crystal & system & method & remark & Hf 4f7/2 core-level shift with respect to the substrate line [eV] & Hf 4f7/2 core-level shift from the substrate line (final-state part only) [eV] \\
\hline
amorphous HfO₂ surface with OH at an areal density of 6.7 nm⁻² & surface Hf atom (bonded to 6 O, and to N of the adsorbate; 2.9 Å below the adsorbate-free surface's top heavy atom) beside intact adsorbed Mo(NMe2)4, coverage = 0.84/nm2 & r2SCAN ΔSCF on r2SCAN+rVV10 geometries & its lab check passed, but had no case like this; one small patch, and a learned potential made the glass; a lower magnetic state wasn't used; at best metastable, as a reacted form is lower; less sure, as electrons probably drifted into a level that the hole pulls down; less sure for a transition metal in a compound & 0.21 & -0.21 \\